CH₃C(CH₂)CH₃* on Al-terminated θ-CuAl₂(001) by detailed balance with unit sticking on rev-vdW-DF2 (remark: this method missed its lab check on binding energies) => log10 of the desorption rate constant in s⁻¹ at 200 °C 7.5, log10 of the desorption rate constant in s⁻¹ at 300 °C 9.3, log10 of the desorption rate constant in s⁻¹ at 400 °C 10.4
SiH₂F₂* on the Ni-terminated δ-Ni₂Si(100) surface (axes b < a < c) by detailed balance with unit sticking on rev-vdW-DF2 (remark: this method missed its lab check on binding energies) => log10 of the desorption rate constant in s⁻¹ at 200 °C -1.9, log10 of the desorption rate constant in s⁻¹ at 300 °C 1.3, log10 of the desorption rate constant in s⁻¹ at 400 °C 3.5
HF adsorbed on Si-terminated MnP-type RhSi(011) (axes b < a < c) by detailed balance with unit sticking on optB88-vdW//rev-vdW-DF2 (remark: the same calculation in rev-vdW-DF2 missed its lab check on binding energies) => log10 of the desorption rate constant in s⁻¹ at 200 °C 10.6, log10 of the desorption rate constant in s⁻¹ at 300 °C 11.1, log10 of the desorption rate constant in s⁻¹ at 400 °C 11.5
C6H6 adsorbed on Si-terminated Mo5Si3(110) by detailed balance with unit sticking on rev-vdW-DF2 (remark: this method missed its lab check on binding energies) => log10 of the desorption rate constant in s⁻¹ at 200 °C 11.9, log10 of the desorption rate constant in s⁻¹ at 300 °C 12.8, log10 of the desorption rate constant in s⁻¹ at 400 °C 13.5
HI(ads) on Mo(110) by detailed balance with unit sticking on rev-vdW-DF2 (remark: this method missed its lab check on binding energies; some starts fell apart, so it may be short-lived) => log10 of the desorption rate constant in s⁻¹ at 200 °C 5.8, log10 of the desorption rate constant in s⁻¹ at 300 °C 7.4, log10 of the desorption rate constant in s⁻¹ at 400 °C 8.5
SiCl₃OH bound to the silicon-terminated (10-11) face of hexagonal-phase MoSi₂ by detailed balance with unit sticking on r2SCAN+rVV10//rev-vdW-DF2 (remark: the same calculation in rev-vdW-DF2 missed its lab check on binding energies) => log10 of the desorption rate constant in s⁻¹ at 200 °C 11.3, log10 of the desorption rate constant in s⁻¹ at 300 °C 12.1, log10 of the desorption rate constant in s⁻¹ at 400 °C 12.7
adsorbed CH₃OH on Al-terminated Al₃Ti(110) by detailed balance with unit sticking on rev-vdW-DF2 (remark: this method missed its lab check on binding energies) => log10 of the desorption rate constant in s⁻¹ at 200 °C 9.3, log10 of the desorption rate constant in s⁻¹ at 300 °C 10.4, log10 of the desorption rate constant in s⁻¹ at 400 °C 11.1
CH₃NHCHCH₂(ads) on Co(0001) by detailed balance with unit sticking on rev-vdW-DF2 (remark: this method missed its lab check on binding energies) => log10 of the desorption rate constant in s⁻¹ at 200 °C 2.6, log10 of the desorption rate constant in s⁻¹ at 300 °C 5.3, log10 of the desorption rate constant in s⁻¹ at 400 °C 7.3
CO2 adsorbed on Cu(111) by detailed balance with unit sticking on r2SCAN+rVV10//rev-vdW-DF2 (remark: the same calculation in rev-vdW-DF2 missed its lab check on binding energies) => log10 of the desorption rate constant in s⁻¹ at 200 °C 11.9, log10 of the desorption rate constant in s⁻¹ at 300 °C 12.1, log10 of the desorption rate constant in s⁻¹ at 400 °C 12.3
CH3NC(CH3)NCH2 adsorbed on Ru(10-15) by detailed balance with unit sticking on optB88-vdW//rev-vdW-DF2 (remark: the same calculation in rev-vdW-DF2 missed its lab check on binding energies) => log10 of the desorption rate constant in s⁻¹ at 200 °C -20.1, log10 of the desorption rate constant in s⁻¹ at 300 °C -13.4, log10 of the desorption rate constant in s⁻¹ at 400 °C -8.6
H₂ adsorbed on HfN(100) exposing both Hf and N atoms by detailed balance with unit sticking on optB88-vdW//rev-vdW-DF2 (remark: the same calculation in rev-vdW-DF2 missed its lab check on binding energies; the program warned about an electronic state) => log10 of the desorption rate constant in s⁻¹ at 200 °C 12.3, log10 of the desorption rate constant in s⁻¹ at 300 °C 12.5, log10 of the desorption rate constant in s⁻¹ at 400 °C 12.5
AlF(ads) on Ir(111) by detailed balance with unit sticking on optB88-vdW//rev-vdW-DF2 (remark: the same calculation in rev-vdW-DF2 missed its lab check on binding energies) => log10 of the desorption rate constant in s⁻¹ at 200 °C -18.8, log10 of the desorption rate constant in s⁻¹ at 300 °C -12.8, log10 of the desorption rate constant in s⁻¹ at 400 °C -8.6
adsorbed CH₂CCH₂ on Si-terminated NiSi₂(111) by detailed balance with unit sticking on RPBE//rev-vdW-DF2 (remark: the same calculation in rev-vdW-DF2 missed its lab check on binding energies) => log10 of the desorption rate constant in s⁻¹ at 200 °C 6.5, log10 of the desorption rate constant in s⁻¹ at 300 °C 8.6, log10 of the desorption rate constant in s⁻¹ at 400 °C 10.0
atomic I adsorbed on Si-terminated ZrSi2(021) (axes c < a < b) by detailed balance with unit sticking on rev-vdW-DF2 (remark: this method missed its lab check on binding energies) => log10 of the desorption rate constant in s⁻¹ at 200 °C -17.7, log10 of the desorption rate constant in s⁻¹ at 300 °C -12.1, log10 of the desorption rate constant in s⁻¹ at 400 °C -8.3
AlH2(MeCp) adsorbed on Al/Sc-terminated Al3Sc(111) by detailed balance with unit sticking on optB88-vdW//rev-vdW-DF2 (remark: the same calculation in rev-vdW-DF2 missed its lab check on binding energies; some starts fell apart, so it may be short-lived) => log10 of the desorption rate constant in s⁻¹ at 200 °C -0.5, log10 of the desorption rate constant in s⁻¹ at 300 °C 2.7, log10 of the desorption rate constant in s⁻¹ at 400 °C 4.9
AlH(CH3)Br adsorbed on Al-terminated γ-TiAl(110) by detailed balance with unit sticking on r2SCAN+rVV10//rev-vdW-DF2 (remark: the same calculation in rev-vdW-DF2 missed its lab check on binding energies; some starts fell apart, so it may be short-lived; the slab's lower magnetic state isn't used) => log10 of the desorption rate constant in s⁻¹ at 200 °C -3.3, log10 of the desorption rate constant in s⁻¹ at 300 °C 0.3, log10 of the desorption rate constant in s⁻¹ at 400 °C 2.8
SiBr3I adsorbed on Si-terminated NbSi2(10-12) by detailed balance with unit sticking on optB88-vdW//rev-vdW-DF2 (remark: the same calculation in rev-vdW-DF2 missed its lab check on binding energies) => log10 of the desorption rate constant in s⁻¹ at 200 °C 9.8, log10 of the desorption rate constant in s⁻¹ at 300 °C 11.0, log10 of the desorption rate constant in s⁻¹ at 400 °C 11.8
NH₃(ads) on Ni(111) by detailed balance with unit sticking on RPBE//rev-vdW-DF2 (remark: the same calculation in rev-vdW-DF2 missed its lab check on binding energies) => log10 of the desorption rate constant in s⁻¹ at 200 °C 11.1, log10 of the desorption rate constant in s⁻¹ at 300 °C 11.8, log10 of the desorption rate constant in s⁻¹ at 400 °C 12.2
Mo/N-terminated β-Mo₂N(001) with adsorbed HCl by detailed balance with unit sticking on optB88-vdW//rev-vdW-DF2 (remark: the same calculation in rev-vdW-DF2 missed its lab check on binding energies; some starts fell apart, so it may be short-lived) => log10 of the desorption rate constant in s⁻¹ at 200 °C 9.5, log10 of the desorption rate constant in s⁻¹ at 300 °C 10.2, log10 of the desorption rate constant in s⁻¹ at 400 °C 10.7
CH₃C(CH₂)CH₃ adsorbed on CoAl(110) exposing both Al and Co atoms by detailed balance with unit sticking on rev-vdW-DF2 (remark: this method missed its lab check on binding energies) => log10 of the desorption rate constant in s⁻¹ at 200 °C 5.2, log10 of the desorption rate constant in s⁻¹ at 300 °C 7.4, log10 of the desorption rate constant in s⁻¹ at 400 °C 8.9
CH3CHNCH3 adsorbed on Ru/Si-terminated CsCl-type RuSi(110) by detailed balance with unit sticking on optB88-vdW//rev-vdW-DF2 (remark: the same calculation in rev-vdW-DF2 missed its lab check on binding energies) => log10 of the desorption rate constant in s⁻¹ at 200 °C 5.7, log10 of the desorption rate constant in s⁻¹ at 300 °C 7.5, log10 of the desorption rate constant in s⁻¹ at 400 °C 8.8
adsorbed SiH₃N(CH₃)₂ on the Si-terminated (011) facet of IrSi (axes chosen so that b < a < c) by detailed balance with unit sticking on r2SCAN+rVV10//rev-vdW-DF2 (remark: the same calculation in rev-vdW-DF2 missed its lab check on binding energies; a pose with a barely broken bond is lower; some starts fell apart, so it may be short-lived) => log10 of the desorption rate constant in s⁻¹ at 200 °C 0.1, log10 of the desorption rate constant in s⁻¹ at 300 °C 3.2, log10 of the desorption rate constant in s⁻¹ at 400 °C 5.3
F(ads) on tetragonal WSi₂(112), Si-terminated by detailed balance with unit sticking on rev-vdW-DF2 (remark: this method missed its lab check on binding energies) => log10 of the desorption rate constant in s⁻¹ at 200 °C -45.1, log10 of the desorption rate constant in s⁻¹ at 300 °C -34.7, log10 of the desorption rate constant in s⁻¹ at 400 °C -27.4
SiBr₃CH₃(ads) on TiSi₂(021) (C49 structure, Si termination, a < c < b) by detailed balance with unit sticking on optB88-vdW//rev-vdW-DF2 (remark: the same calculation in rev-vdW-DF2 missed its lab check on binding energies) => log10 of the desorption rate constant in s⁻¹ at 200 °C 11.5, log10 of the desorption rate constant in s⁻¹ at 300 °C 12.3, log10 of the desorption rate constant in s⁻¹ at 400 °C 12.9
SiH₃OC(CH₃)(CHC(CH₃)(O)) on CoSi₂(110) terminated by both Co and Si by detailed balance with unit sticking on rev-vdW-DF2 (remark: this method missed its lab check on binding energies; a lower, chelated state may have been missed; some starts fell apart, so it may be short-lived) => log10 of the desorption rate constant in s⁻¹ at 200 °C 0.2, log10 of the desorption rate constant in s⁻¹ at 300 °C 3.5, log10 of the desorption rate constant in s⁻¹ at 400 °C 5.8
ring fragment cyclo[CH(SiH₃)CHCHCHCH] adsorbed on the Si-terminated TaSi₂(10-12) facet by detailed balance with unit sticking on r2SCAN+rVV10//rev-vdW-DF2 (remark: the same calculation in rev-vdW-DF2 missed its lab check on binding energies; an adsorbed state has a lower form, perhaps behind a barrier; some starts fell apart, so it may be short-lived) => log10 of the desorption rate constant in s⁻¹ at 200 °C 4.9, log10 of the desorption rate constant in s⁻¹ at 300 °C 7.3, log10 of the desorption rate constant in s⁻¹ at 400 °C 8.9
BH₃(ads) on Rh(211) by detailed balance with unit sticking on optB88-vdW//rev-vdW-DF2 (remark: the same calculation in rev-vdW-DF2 missed its lab check on binding energies) => log10 of the desorption rate constant in s⁻¹ at 200 °C -10.2, log10 of the desorption rate constant in s⁻¹ at 300 °C -5.5, log10 of the desorption rate constant in s⁻¹ at 400 °C -2.2
SiCl3CH2CHCH2 adsorbed on Co/Si-terminated CoSi(100) by detailed balance with unit sticking on rev-vdW-DF2 (remark: this method missed its lab check on binding energies; an adsorbed state has a lower form, perhaps behind a barrier) => log10 of the desorption rate constant in s⁻¹ at 200 °C 2.5, log10 of the desorption rate constant in s⁻¹ at 300 °C 5.3, log10 of the desorption rate constant in s⁻¹ at 400 °C 7.3
adsorbed Al(CH₃)F₂ on Al-terminated RuAl(100) by detailed balance with unit sticking on optB88-vdW//rev-vdW-DF2 (remark: the same calculation in rev-vdW-DF2 missed its lab check on binding energies) => log10 of the desorption rate constant in s⁻¹ at 200 °C -7.8, log10 of the desorption rate constant in s⁻¹ at 300 °C -3.4, log10 of the desorption rate constant in s⁻¹ at 400 °C -0.2
AlI₃ adsorbed on NiAl(110) exposing both Al and Ni atoms by detailed balance with unit sticking on optB88-vdW//rev-vdW-DF2 (remark: the same calculation in rev-vdW-DF2 missed its lab check on binding energies) => log10 of the desorption rate constant in s⁻¹ at 200 °C -4.2, log10 of the desorption rate constant in s⁻¹ at 300 °C -0.6, log10 of the desorption rate constant in s⁻¹ at 400 °C 1.9
Rh(CH₂CHCH₂)(CO)₂ adsorbed on RhAl(110) exposing both Al and Rh atoms by detailed balance with unit sticking on rev-vdW-DF2 (remark: this method missed its lab check on binding energies) => log10 of the desorption rate constant in s⁻¹ at 200 °C -12.1, log10 of the desorption rate constant in s⁻¹ at 300 °C -6.8, log10 of the desorption rate constant in s⁻¹ at 400 °C -3.1
adsorbed SiBr₃CH₃ on Si-terminated Mo₃Si(110) by detailed balance with unit sticking on rev-vdW-DF2 (remark: this method missed its lab check on binding energies; an adsorbed state has a lower form, perhaps behind a barrier) => log10 of the desorption rate constant in s⁻¹ at 200 °C 10.5, log10 of the desorption rate constant in s⁻¹ at 300 °C 11.5, log10 of the desorption rate constant in s⁻¹ at 400 °C 12.2